First-principles data

| Formula | Symmetry | Case | Method | Remark | Energy of substitution [eV] |
|---|---|---|---|---|---|
| Ti2CN | P3m1 | Mo(Ti) (site 1 of 6), site fraction 1/24 | DFT-r2SCAN | doubtful | 2.65 |
| ZrTi2C3 | I4/mmm | Si(C) (next to 2 Ti and 4 Zr), site fraction 1/15 | PET-OMat-S (machine-learned potential) | - | 3.37 |
| Al6P5Sb | C2 | S(Sb), site fraction 1/4 | r2SCAN+SOC | doubtful: it includes the strain energy of another functional's geometry | -1.09 |
| W2Cr2CN3 | P-6m2 | Si(C), site fraction 1/4 | DFT-HSE06 | - | 0.56 |
| HfTi5C3 | C2/m | Zr(Hf), site fraction 1/4 | DFT-r2SCAN | - | 0.18 |
| ZrPdSi | Pnma | Zn(Pd), site fraction 1/8 | r2SCAN+rVV10 | - | 1.49 |
| Ti3Zn2O | P4132 | Cu substituting for Zn, 1 in 8 | vdW-DF2 | doubtful: it includes the strain energy of another functional's geometry | 0.17 |
| V2NAs | P63/mmc | Sn(V), site fraction 1/16 | SG4 | - | 5.35 |
| IrRh5Al6 | C2/m | Ge(Al) (next to 2 Ir and 6 Rh), site fraction 1/18 | DFT-PBEsol | - | 1.75 |
| Pt9CuZn2 | P4/mmm | Mg(Zn), site fraction 1/8 | PET-MAD-S 1.6 (machine-learned potential) | - | -0.96 |
| In3GaP2Sb2 | P1 | Zn(Ga), site fraction 1/4 | DFT-r2SCAN | - | 0.31 |
| FeVO4 | Pnc2 | Pb(Fe), site fraction 1/4 | DFT-PBEsol | not the ground state | 0.99 |